Simulation summary

H interstitial in an amorphous In-La mixed oxide (In:La = 5:1 by moles of metal), mean over sites by DD-PBE0 + transition-state theory with r2SCAN prefactors (remark: a learned potential made the glass; not checked against measurements) → log10 of the hop rate (s⁻¹) for the lowest-barrier H jump between metal atoms, charge state -1, 100 °C 5.2, log10 of the hop rate (s⁻¹) for the lowest-barrier H jump between metal atoms, charge state -1, 250 °C 7.4, log10 of the hop rate (s⁻¹) for the lowest-barrier H jump between metal atoms, charge state -1, 400 °C 8.6
substitutional hydrogen on an oxygen site, H_O, in amorphous indium tin zinc oxide (In:Sn:Zn = 3:1:2), mean over sites by HSE06 + transition-state theory with r2SCAN prefactors (remark: a learned potential made the glass; not checked against measurements; only 6 of 12 sites gave a value; in r2SCAN it would probably ionise first at some sites) → log10 of the hop rate (s⁻¹) for the lowest-barrier H jump between metal atoms, charge state +1, 100 °C -4.1, log10 of the hop rate (s⁻¹) for the lowest-barrier H jump between metal atoms, charge state +1, 250 °C 0.8, log10 of the hop rate (s⁻¹) for the lowest-barrier H jump between metal atoms, charge state +1, 400 °C 3.6
interstitial Cl in amorphous In-Ga-Zn oxide (In:Ga:Zn = 1:1:2), mean over sites by DD-PBE0 + transition-state theory with r2SCAN prefactors (remark: a learned potential made the glass; not checked against measurements; a lower hop is often missed; one hop doesn't show how mobile it is) → log10 of the Cl hopping rate in s⁻¹ over the lowest barrier, charge state -1, at 100 °C -7.8, log10 of the Cl hopping rate in s⁻¹ over the lowest barrier, charge state -1, at 250 °C -1.9, log10 of the Cl hopping rate in s⁻¹ over the lowest barrier, charge state -1, at 400 °C 1.4
interstitial H in amorphous SnO2, mean over sites by r2SCAN + transition-state theory (remark: a learned potential made the glass; not checked against measurements) → log10 of the intersite proton jump rate in Hz at 100 °C, lowest-barrier hop between O sites, charge state +1 5.7, log10 of the intersite proton jump rate in Hz at 250 °C, lowest-barrier hop between O sites, charge state +1 7.7, log10 of the intersite proton jump rate in Hz at 400 °C, lowest-barrier hop between O sites, charge state +1 8.8
oxygen vacancy (V_O) in amorphous gallium tin oxide with Ga:Sn = 1:1, mean over sites by r2SCAN + transition-state theory (remark: a learned potential made the glass; not checked against measurements) → base-10 logarithm of the transition-state-theory rate (per second) for the lowest-barrier vacancy hop, q = +2, 100 °C 3.1, base-10 logarithm of the transition-state-theory rate (per second) for the lowest-barrier vacancy hop, q = +2, 250 °C 5.9, base-10 logarithm of the transition-state-theory rate (per second) for the lowest-barrier vacancy hop, q = +2, 400 °C 7.4
O interstitial in an amorphous In-Zn mixed oxide (In:Zn = 2:1 by moles of metal), mean over sites by r2SCAN + transition-state theory (remark: a learned potential made the glass; not checked against measurements; it may sooner change its charge at most sites; a lower hop is often missed) → log₁₀(k/s⁻¹) for lowest-barrier transfer of the O–O bond to a new O pair, q = 0, 100 °C 0.3, log₁₀(k/s⁻¹) for lowest-barrier transfer of the O–O bond to a new O pair, q = 0, 250 °C 4.1, log₁₀(k/s⁻¹) for lowest-barrier transfer of the O–O bond to a new O pair, q = 0, 400 °C 6.2
H interstitial in an amorphous In-Sn mixed oxide (In:Sn = 1:1 by moles of metal), mean over sites by HSE06 (relaxed in HSE06) + transition-state theory with r2SCAN prefactors (remark: a learned potential made the glass; not checked against measurements; in r2SCAN it would probably ionise first at some sites; a larger cell would probably lower r2SCAN's barrier at some sites) → log10 of the hop rate (s⁻¹) for the lowest-barrier H jump between metal atoms, charge state -1, 100 °C 2.4, log10 of the hop rate (s⁻¹) for the lowest-barrier H jump between metal atoms, charge state -1, 250 °C 5.5, log10 of the hop rate (s⁻¹) for the lowest-barrier H jump between metal atoms, charge state -1, 400 °C 7.2
oxygen vacancy (V_O) in amorphous indium silicon oxide with In:Si = 5:1, mean over sites by DD-PBE0 + transition-state theory with r2SCAN prefactors (remark: a learned potential made the glass; not checked against measurements) → base-10 logarithm of the transition-state-theory rate (per second) for the lowest-barrier vacancy hop, q = +2, 100 °C 3.4, base-10 logarithm of the transition-state-theory rate (per second) for the lowest-barrier vacancy hop, q = +2, 250 °C 6.2, base-10 logarithm of the transition-state-theory rate (per second) for the lowest-barrier vacancy hop, q = +2, 400 °C 7.8